DFT results

[HSE06+SOC] cubic SiAs2, holes: thermoelectric power at 900 K and a carrier density of 1e+18 cm⁻³ = 12 μV/K, thermoelectric power at 900 K and a carrier density of 1e+19 cm⁻³ = 12 μV/K, thermoelectric power at 900 K and a carrier density of 1e+20 cm⁻³ = 12 μV/K, thermoelectric power at 900 K and a carrier density of 1e+21 cm⁻³ = 12 μV/K